With rev-vdW-DF2, we obtain for an ordered monolayer of the alcohol C18H38O (R-OH → RO* + ½ H2, R = octadecyl) on bare Mo(110) surface (4.09 molecules per nm², 2 per cell) (remark: this kind of calculation missed its lab check; such changes were mostly too negative) a change in work function on coating of -1.98 eV.
Calculations on an O atom (bonded to 3 In and 1 Zn; 3.25 Å from the defect) at an O vacancy holding two H (charge +2; as one H on metal and a hydroxyl; the missing O was bonded to 3 In and 1 Ga; nearest metals Ga at 1.7 Å, In at 2.3 Å, In at 2.6 Å, In at 2.9 Å and In at 3.3 Å) in a-In–Ga–Zn–O with cation ratio In:Ga:Zn = 3:1:1 with LAK on r2SCAN geometries (remark: such values missed their lab check; a learned potential made the glass) yield a quadrupole coupling C_Q of ¹⁷O of -2.73 MHz.
With a collision-limit estimate on ωB97M-V//PBE0-D3(BJ), we obtain for the gas-phase reaction Ru(thd)2(CO)2 → Ru(thd)2(CO) + CO (thd: 2,2,6,6-tetramethyl-3,5-heptanedionato) (remark: not checked against measurements) a log10 of an upper bound on the high-pressure rate constant in s⁻¹ (200 °C) of -0.1, a log10 of an upper bound on the high-pressure rate constant in s⁻¹ (300 °C) of 3.1 and a log10 of an upper bound on the high-pressure rate constant in s⁻¹ (400 °C) of 5.3.
Calculations on the reaction HfI4 → HfI3* + I* at a full inhibitor layer of pyridine (bound by pyridine → pyridine*; 2.5 per nm²), less one molecule per cell, on clean Ru(0001) surface (1.57 nm² cell) with r2SCAN+rVV10 (remark: other bonds change too; the inhibitors move aside, over an unknown barrier) yield a reacting Hf-I distance at the transition state of 3.71 Å and a reacting I-Ru distance at the transition state of 2.75 Å.
With DFT-PBEsol, we obtain for wurtzite GaN with Ca on 25% of the cation sites and Ti on 25% of the cation sites (stress-free, one quasi-random Ga24Ca12Ti12N48 cell) (remark: not checked against measurements) a longitudinal sound speed along c at open circuit of 6.60 km/s.
Calculations on the pre-reactive complex for the oxidative addition reaction W(CO)<sub>5</sub> + Si<sub>2</sub>H<sub>6</sub> → W(SiH<sub>3</sub>)<sub>2</sub>(CO)<sub>5</sub> in the gas phase (singlet) with PBE0-D3(BJ)//ωB97X-D3(BJ) (remark: not checked against measurements) yield an enthalpy at 298 K relative to the separated reactants of -101.5 kJ/mol.
Calculations on 1T-PtS<sub>2</sub> monolayer, free-standing, with adjacent upper-face and lower-face S vacancies at minimum separation and one Ru atom with HSE06+rVV10 on r2SCAN+rVV10 geometries (remark: the same calculation in r2SCAN+rVV10 missed its lab check; the empty opening is metastable; a lower state that displaces an atom of the sheet isn't counted) yield a binding energy (at its deepest site, against the free atom, positive if bound) of 4.75 eV and an energy relative to an adatom on the pristine sheet (at its deepest site) of -2.09 eV.
With DFT (LDA), we obtain for calcium- and hafnium-codoped wurtzite AlN, with 8.33% and 8.33% of cation sites occupied, respectively ((0001) film at -2% biaxial strain, one quasi-random Al40Ca4Hf4N48 cell, single domain) (remark: not checked against measurements) a piezoelectric constant e33 of 1.41 C/m², a piezoelectric constant e31 of -0.77 C/m², a piezoelectric constant e15 of -0.54 C/m² and a piezoelectric constant e31,f of a clamped film of -1.32 C/m².